First-principles data

PET-OMat-S (machine-learned potential) predicts that TiSiCSn [R3m, no. 160] has a formation energy from the elements of 0.55 eV/atom.
r2SCAN predicts that Ti3Pd2 [I4/mmm] has a formation energy from the elements of -0.42 eV/atom.
LDA gives BiAsSeTe2 [R-3m, no. 166] (remark: doubtful: it includes the strain energy of another functional's geometry) a formation energy from the elements of -0.14 eV/atom.
r²SCAN+SOC predicts that titanium molybdenum nitride (TiMo3N4) [P-3m1, no. 164] has a formation energy from the elements of -0.81 eV/atom.
r2SCAN predicts that Ge4Si [C2/m] has a formation energy from the elements of 0.01 eV/atom.
HSE06 gives RbCd4P2As [R-3m, no. 166] a formation energy from the elements of -0.29 eV/atom.
r²SCAN+D4 gives cesium mercury indium iodide (CsHgInI6) [P312, no. 149] a formation energy from the elements of -0.97 eV/atom.
HSE06 gives Cd3Zn2S4Te [R3m] a formation energy from the elements of -0.77 eV/atom.
PBEsol gives Li2TlAsS4 [I-42m, no. 121] a formation energy from the elements of -0.65 eV/atom.
r2SCAN predicts that yttrium scandium vanadium oxide (YScV2O8) [I-4, no. 82] has a formation energy from the elements of -3.22 eV/atom.
HSE06+D3(BJ) gives ZrTiSe4Br4 [C2, no. 5] a formation energy from the elements of -1.25 eV/atom.
PET-OMat-S (machine-learned potential) gives Mg2BeHg3Te6 [P3m1] a formation energy from the elements of -0.38 eV/atom.
LDA gives PdSeO4 [C2/c, no. 15] (remark: doubtful: it includes the strain energy of another functional's geometry) a formation energy from the elements of -0.68 eV/atom.
PBEsol predicts that Cd2BiSbO6 [R-3, no. 148] has a formation energy from the elements of -1.31 eV/atom.
HSE06 gives Rb2V2Br5Cl [Amm2, no. 38] (remark: not the ground state) a formation energy from the elements of -1.79 eV/atom.
SevenNet-l3i5 (machine-learned potential) predicts that magnesium zinc selenide (Mg3Zn2Se5) [I-4m2, no. 119] has a formation energy from the elements of -1.02 eV/atom.